Simulation summary

Compound; Space group; Functional; Result
Li2ScNpTe4; P2/m; r2SCAN+rVV10; "absolute value of the spin moment μS at the Np site (SOC included) 3.65 μ_B; net μ_spin (SOC) 3.88 μB per formula unit"
trigonal KAgFe₂I₈ (potassium silver iron iodide); P3̄, #147; r2SCAN+U+rVV10; absolute value of the spin moment μS at the Fe site (SOC included) 3.78 μ_B
hexagonal VCrIr₆ intermetallic; P6̄m2, #187; r2SCAN; absolute value of the spin moment μS at the Cr site (SOC included) 1.93 μ_B
orthorhombic RbLiPaSe₃ (rubidium lithium protactinium selenide); Cmcm, #63; r2SCAN+rVV10; absolute value of the spin moment μS at the Pa site (SOC included) 0.90 μ_B
triclinic NiTeO₂; P1, #1; r2SCAN+U; absolute value of the spin moment μS at the Ni site (SOC included) 1.59 μ_B
orthorhombic CoZnSb (cobalt zinc antimonide); Pnma, #62; r2SCAN; absolute value of the spin moment μS at the Co site (SOC included) 0.79 μ_B
orthorhombic Fr₃FeBr₅ (francium iron bromide); Ibam, #72; r2SCAN+U+rVV10; "absolute value of the spin moment μS at the Fe site (SOC included) 3.54 μ_B; net μ_spin (SOC) 4.00 μB per formula unit"
trigonal KCdPuCl₆ (potassium cadmium plutonium chloride); P3̄1c, #163; r2SCAN+U; "absolute value of the spin moment μS at the Pu site (SOC included) 4.56 μ_B; net μ_spin (SOC) 4.86 μB per formula unit"